Simulation summary

Crystal & Case & Theory & Remark & ⁷³Ge NQCC (eQV_zz/h) [MHz] & Local spin population from Voronoi analysis [electrons] \\
\hline
hexagonal GeO$_2$ & P–Y complex (P$_{\mathrm{Ge}}$–Y$_{\mathrm{Ge}}$), charge +1, spin 1/2, about C1 symmetry, nucleus: Ge with 4 O at 1.74 Å, 3.68 Å from the atom with the most spin & PBEsol on HSE06 geometries & a lower, rearranged state exists & 10.0 & 0.000 \\